Simulation summary

Calculations on Cr on Zr's site in monoclinic ZrO2 in P21/c (charge -2, spin 2, about C1 symmetry, nucleus: O with 3 Zr at 2.06 to 2.15 Å, 3.32 Å from the atom with the most spin) with HSE06 yield a ¹⁷O A-tensor eigenvalue of smallest magnitude of -0.58 MHz, an intermediate-magnitude principal value of the ¹⁷O hyperfine tensor of -0.60 MHz, a ¹⁷O HFC principal value Aii (greatest in magnitude) of -2.13 MHz and a core-polarization contribution to the ¹⁷O isotropic hyperfine coupling constant of 0.20 MHz. Calculations on a defect pair of Si substituting for Hf and interstitial N in monoclinic HfO₂ (charge +2, spin 1/2, about C1 symmetry, nucleus: O with 3 Hf at 2.05 to 2.13 Å, 2.51 Å from the atom with the most spin) with HSE06 yield a ¹⁷O A-tensor eigenvalue of smallest magnitude of -2.86 MHz, an intermediate-magnitude principal value of the ¹⁷O hyperfine tensor of -3.07 MHz, a ¹⁷O HFC principal value Aii (greatest in magnitude) of -9.22 MHz and a core-polarization contribution to the ¹⁷O isotropic hyperfine coupling constant of 1.31 MHz. Calculations on N on O's site next to a vacancy of O in θ-Al2O3 in C2/m (charge 0, spin 1/2, on the O site with 3 Al at a mean 1.83 Å and the O site with 4 Al at a mean 1.93 Å, about Cs symmetry, nucleus: O with 3 Al at 1.76 to 1.89 Å, 3.43 Å from the atom with the most spin, mean of 2 alike) with HSE06 (remark: this charge is never the stable one) yield a ¹⁷O A-tensor eigenvalue of smallest magnitude of -8.92 MHz, an intermediate-magnitude principal value of the ¹⁷O hyperfine tensor of -8.98 MHz, a ¹⁷O HFC principal value Aii (greatest in magnitude) of -15.1 MHz and a core-polarization contribution to the ¹⁷O isotropic hyperfine coupling constant of 1.32 MHz. With HSE06, we obtain for Cr on Hf's site in HfZrO4 in Pc (polar orthorhombic phase, Hf and Zr in alternate (001) planes, charge -1, spin 3/2, about C1 symmetry, nucleus: O with 2 Zr at 2.08 to 2.21 Å, 1 Cr at 2.21 Å and 1 Hf at 2.24 Å, 2.21 Å from the atom with the most spin) a ¹⁷O A-tensor eigenvalue of smallest magnitude of -1.32 MHz, an intermediate-magnitude principal value of the ¹⁷O hyperfine tensor of -2.65 MHz, a ¹⁷O HFC principal value Aii (greatest in magnitude) of -4.36 MHz and a core-polarization contribution to the ¹⁷O isotropic hyperfine coupling constant of 0.12 MHz.